First-principles data

unsupported (10-10) slab of corundum-type α-Al₂O₃ (space group R-3c) containing 12 cation layers, indexed on a 4.8 × 4.8 × 13.0 Å cell, with 2 × (3 O replaced by 2 N) on each face per 62 Å² cell by r²SCAN+rVV10 (remark: not checked against measurements) → average bond length of 3-fold coordinated surface N 1.81 Å, average Bader charge on surface N atoms bonded to 3 cations -2.30 e, average bond length of 4-fold coordinated surface N 1.93 Å, average Bader charge on surface N atoms bonded to 4 cations -2.37 e, average bond length of 2-fold coordinated surface O 1.73 Å, average Bader charge on surface O atoms bonded to 2 cations -1.62 e